First-principles data

At the r²SCAN shifted to the HSE06 gap level, CsMgGaF6 (#74) shows a refractive index at long wavelengths of 1.44, an electronic permittivity of 2.08, a refractive index at 589 nm of 1.45, a birefringence at long wavelengths of 0.002, a birefringence at 589 nm of 0.002 and a Abbe number of 100.